{"formula": "α-cristobalite SiO₂(101) with a single-silanol density of 4.9 nm⁻²", "case": "reaction O-H* + SiF4 → O-SiF3* + HF (first ligand exchange), 1.63 nm² cell", "xc": "r2SCAN+rVV10", "highest occupied level of the slab relative to the vacuum level after the reaction and removal of any gaseous product [eV]": -8.15, "vacuum-referenced LUMO level of the slab after the step and desorption of any gaseous product [eV]": -1.64, "outward dipole moment change Δμ per cell after the reaction step, relative to the surface before it, excluding any gas-phase product [e Å]": -0.01}